We ran RPBE on rescaled r²SCAN geometries on the Si_Ru-N_i pair in elemental ruthenium [P6₃/mmc, no. 194] (pair at 1.71 Å in a cell of 96 lattice sites, no bridging host atoms, 4 Ru in the first shell of N) (remark: not checked against measurements; the interaction reaches far, so further shells and periodic images may matter) and found that its binding energy (positive if they attract) is 0.448 eV.

We ran r2SCAN meta-GGA on the Cu_Mo–P_Mo defect pair in molybdenum [Im-3m, no. 229] (separated by 2.64 Å, their lattice sites by 2.73 Å, 3 host atoms adjacent to both, 108-site supercell) (remark: this method missed its lab check on indium's pairs in Cu and Ag; may not be converged with the k-mesh) and found that its binding energy (positive if they attract) is -0.036 eV.